1. GaAl7N8 (Cm), N on Ga's site: r2SCAN with HSE06 band edges emission FWHM at room temperature for hole capture in charge state -1 0.64 eV
2. 2H-WSe2, hydrogen in an interstitial position: r2SCAN+rVV10 with HSE06 band edges emission FWHM at room temperature for hole capture in charge state 0 0.24 eV